Crystal & Symmetry & Case & Method & Calculated smallest direct gap [eV] \\
\hline
trigonal strontium cerium oxide & P3m1 & (0001) biaxial strain, ε = +0.8% & DFT-PBE & 1.867 \\